ZrSnS3Se in C2/m by PET-OMAD-S (machine-learned potential) -> B_0 38 GPa
Ce₃CoSn intermetallic in Pm3̄m, cubic by GGA-PBEsol -> B_0 65 GPa
indium tin oxide (InSnO₃) in P3̄1m, trigonal by rVV10 -> B_0 78 GPa
Hf2ZrIn3 in Cmmm by PET-OMat-S (machine-learned potential) -> B_0 96 GPa
La₃Pt₆CuAu₂ intermetallic in C2/m, monoclinic by GGA-PBEsol -> B_0 146 GPa
NbAu₅ intermetallic in Cmmm, orthorhombic by GGA-PBEsol -> B_0 179 GPa
Ti5S4 in I4/m by GGA-PBEsol -> B_0 105 GPa
yttrium copper silver carbide (Y₂CuAgC) in P4/mmm, tetragonal by MACE-MPA-0 (machine-learned potential) -> B_0 75 GPa